First-principles data

compound	case	functional	remark	(+2/+1) CTL referenced to the VBM of β-Ga2O3 [eV]
O vacancy defect near the interface of an amorphous Al2O3 film with a β-Ga2O3(-201) substrate	3.1 Å from interface 1 in a-Al2O3, coordinated by 3 Al	TASK	one site in one model; one charge is only metastable; a lower structure may be missing; the same calculation in HSE06 missed its lab check	4.63